{"formula": "SrCu2SiS4", "sg": "I-42m", "case": "+2.4% biaxial strain in the (001) plane", "xc": "hybrid DFT (HSE06)", "calculated band gap [eV]": 2.27, "measured": "unstrained SrCu2SiS4 (trigonal): band gap = 3.4 eV"}
{"formula": "Ta3Cr", "sg": "P4/mmm", "case": "+2% biaxial strain in the (100) plane", "xc": "DFT-PBEsol", "calculated band gap [eV]": 0.00}
{"formula": "AuO2Sc", "sg": "P6_3/mmc", "case": "(0001)-plane biaxial strain: +1%, cell clamped out of plane", "xc": "AM05", "calculated band gap [eV]": 1.92}
{"formula": "AgAlSiTe4", "sg": "I-4", "xc": "DSH", "calculated band gap [eV]": 1.98}